Calculated properties

formula & symmetry & case & method & enthalpy with the I222 phase taken as zero [meV/atom] \\
\hline
tetragonal ordered In0.5Ga0.5Te & I4/mcm & at 4 GPa, starting from the I4/mcm structure & SevenNet-l3i5 (machine-learned potential) & -49.27 \\